La₈RhIn₂ [C2/m, monoclinic] was studied in r2SCAN meta-GGA (remark: metallic, and in good metals electrons carry most of the heat), where its ratio of bulk modulus to shear modulus equals 2.82, its vl equals 3.00 km/s, its shear-wave speed cs equals 1.47 km/s, its Debye sound velocity vD equals 1.65 km/s, its Debye temperature equals 155 K and its glass limit of κ_lat equals 0.33 W m-1 K-1. C₂₂H₂₂CuN₈O₄ [P1̄, triclinic] was studied in r2SCAN+rVV10, where its magnetic moment at the Cu site equals 0.65 μ_B. Within r2SCAN meta-GGA, LaPdAuSn2 [P21/m] is found to have an absorption cross section per particle volume (C_abs/V) for a small sphere immersed in water, 400 to 700 nm of 19 μm²/μm³ and an absorption cross section per particle volume (C_abs/V) for a small sphere immersed in water, 700 to 1350 nm of 6.4 μm²/μm³. Sn₃As [Pmm2, orthorhombic] was studied in r2SCAN+rVV10, where its avg. Bader charge (Sn) equals 0.24 e and its avg. Bader charge (As) equals -0.71 e. Within r2SCAN+rVV10, Ba₆Se₅ [C2/m, monoclinic] is found to have a logarithmic derivative of the magnetic moment with respect to volume of -0.98 and a bulk modulus of elasticity of 32.0 GPa. LaNiRuP2 [I-4m2] was studied in r2SCAN meta-GGA, where its Ni–P nearest-neighbor distance equals 2.29 Å, its Ru–P nearest-neighbor distance equals 2.29 Å and its La–P nearest-neighbor distance equals 3.18 Å. Within r2SCAN meta-GGA, Sr₃Au₄In [Immm, orthorhombic] is found to have a L* of 74, a CIELAB a* of 3, a b* of 1 and a C* of 3. Sc₂NbZn₆ [P6/mmm, hexagonal] was studied in r2SCAN meta-GGA, where its avg. Bader charge (Sc) equals 1.50 e, its avg. Bader charge (Nb) equals 0.84 e and its avg. Bader charge (Zn) equals -0.64 e. Within r2SCAN meta-GGA, Cu5ZnGa2 [P4/mmm] is found to have a bulk modulus of 140 GPa. Ni₃Zn₂Ga₂ [R3̄m, rhombohedral] was studied in r2SCAN meta-GGA, where its modulus of rigidity equals 66.7 GPa, its elastic modulus equals 173 GPa, its Poisson ratio (ν) equals 0.30, its density equals 8.26 g/cm³, its bulk modulus of elasticity equals 142 GPa and its Ranganathan–Ostoja-Starzewski anisotropy index equals 0.13. Sr10In2N3 [C2/m] was studied in r2SCAN+rVV10, where its calculated bandgap equals 0.00 eV. Within r2SCAN+rVV10, RbMnSb [P4/nmm] is found to have a density-of-states mass of conduction electrons of 3.0 m0, an effective conduction band density of states (300 K) of 1.3e+20 cm^-3, a separation between the lowest conduction band and the next one of the same spin of 0.00 eV, a hole effective mass of 0.84 m0, a hole density-of-states effective mass of 2.5 m0 and a valence-band effective DOS at room temperature of 1e+20 cm^-3.